Simulation summary

amorphous Si–As–Te–Se (23 at.% Si, 11 at.% As, 8 at.% Te and 58 at.% Se) by r2SCAN+rVV10 (remark: a learned potential made the glass; this method failed its lab check; its conductivities tend to be low) → κ_AF(100 K) 0.110 W/(m K), κ_AF(150 K) 0.119 W/(m K), κ_AF(200 K) 0.124 W/(m K), κ_AF(250 K) 0.128 W/(m K), κ_AF(400 K) 0.132 W/(m K), κ_AF(500 K) 0.134 W/(m K)
amorphous Si0.51Ca0.49Ox by r2SCAN+rVV10 (remark: a learned potential made the glass; this method failed its lab check; its conductivities tend to be low) → κ_AF(100 K) 0.460 W/(m K), κ_AF(150 K) 0.614 W/(m K), κ_AF(200 K) 0.710 W/(m K), κ_AF(250 K) 0.774 W/(m K), κ_AF(400 K) 0.880 W/(m K), κ_AF(500 K) 0.916 W/(m K)
amorphous silicon zirconium oxynitride (Si0.92Zr0.08O1.53N0.313) by r2SCAN+rVV10 (remark: a learned potential made the glass; this method failed its lab check; its conductivities tend to be low) → κ_AF(600 K) 1.15 W/(m K)
amorphous Si–Se (49 at.% Si and 51 at.% Se) by r2SCAN+rVV10 (remark: a learned potential made the glass; this method failed its lab check; its conductivities tend to be low) → κ_AF(600 K) 0.208 W/(m K)